AM05 predicts that Hf4Zr2S3 (P-1) (remark: doubtful: it includes the strain energy of another functional's geometry) has a ΔE_mix vs. P-3m1 Zr2S and P-3m1 Hf2S of 2.500 meV per atom.